Simulation summary

BaF2 (110)/MgB7 (001) heterostructure, fit 3 | r2SCAN+rVV10 with HSE06 band edges | valence offset (film less substrate): -5.16 eV | conduction offset (film less substrate): 1.52 eV
ZnSe (100)/CaS (100) heterostructure | r2SCAN+rVV10 with HSE06 band edges | valence offset (film less substrate): 0.881 eV | conduction offset (film less substrate): -0.173 eV
SrCl2 (111)/YCuS2 (100) | r2SCAN+rVV10 | work of separation: 0.647 J/m² | shortest distance across: 2.60 Å | interface dipole: -0.449 eV
AlInO6Te [P321] | r2SCAN+rVV10 | volume: 10.9 Å³ per atom
Cd9O2S7 [P-4m2] | hybrid DFT (HSE06) | calculated least direct gap: 0.87 eV | calculated band gap with spin-orbit coupling: 0.85 eV
Si2N2O (110)/Ca3BN3 (110) | r2SCAN+rVV10 | work of separation: 2.04 J/m² | shortest distance across: 1.72 Å | interface dipole: 2.28 eV
NiAl (110)/SnO2 (100) | r2SCAN+rVV10 | shortest distance across: 1.80 Å | interface dipole: -0.951 eV
AlTaO4 [Pbcn] | hybrid DFT (HSE06) | calculated least direct gap: 5.03 eV
SrF2 (111)/MnPS3 (001) | r2SCAN+rVV10 | work of separation: 0.220 J/m² | shortest distance across: 3.00 Å | interface dipole: -0.113 eV
CaS (100)/In2Ge2O7 (110) heterostructure | r2SCAN+rVV10 with HSE06 band edges | valence offset (film less substrate): 2.12 eV | conduction offset (film less substrate): 1.63 eV
LaGaO3/KSbO3 on LaGaO3(001) | a dielectric-dependent hybrid with spin–orbit coupling (remark: this method failed a lab check: barrier for electrons) | electron barrier from the first layer into the second: -4.64 eV
bcc W (100)/ZrSiO4 (110) Schottky contact, fit 2 | r2SCAN+rVV10 with HSE06 band edges (remark: this method failed a lab check: a barrier's change between two metals on one substrate) | electron barrier: 1.66 eV | hole barrier: 4.83 eV
InTi3 [Pm-3n] | DFT (r2SCAN) (remark: the magnetic order is undecided) | largest atomic moment: 0.63 μB | magnetisation: 0.00 T | size of the spin polarisation at Fermi level: 0.00 % | lead of parallel spins over the best other order: -4 meV per magnetic atom
Cu2Mg11S12 [P-3m1] | DFT (r2SCAN) | formation energy: -1.46 eV per atom
BeN2Ti [Pna2_1] | r2SCAN+rVV10 | magnetic moment: 0.00 μB per atom
AlC5Hf4Ta2 [P6_3/mmc] | DFT (r2SCAN) | magnetic moment: 0.00 μB per atom
Cu2O (111)/Na2PtO2 (011) heterostructure | r2SCAN+rVV10 with HSE06 band edges | valence offset (film less substrate): 0.0468 eV | conduction offset (film less substrate): -1.19 eV
P4/nmm LaOCl(001) on P4/nmm BiOI(001) | r2SCAN+rVV10 | work of separation: 0.335 J/m² | shortest distance across: 3.83 Å | interface dipole: 0.494 eV
D022 Al3Ta | DFT (r2SCAN) | formation energy: -0.37 eV per atom; vs experiment: formation enthalpy -26.1 kcal/mol (298 K)
cubic TaN (100)/SrZnO2 (101) | r2SCAN+rVV10 | shortest distance across: 2.03 Å | interface dipole: 1.34 eV
a-ZrO2 deposited on GaN | DFT (r2SCAN) (remark: a learned potential made the glass) | insulator density: 5.26 g/cm³ | insulator's optical permittivity: 4.53
Ge (100)/SiC2N4 (100) heterostructure, fit 2 | r2SCAN+rVV10 with HSE06 band edges | valence offset (film less substrate): 2.30 eV | conduction offset (film less substrate): -2.59 eV
KCl (100)/SrSe (100) | r2SCAN+rVV10 | work of separation: 0.629 J/m² | shortest distance across: 3.09 Å | interface dipole: -1.04 eV
B6V5 [Cmmm] | DFT (r2SCAN) | shear modulus: 253 GPa | Young's modulus: 589 GPa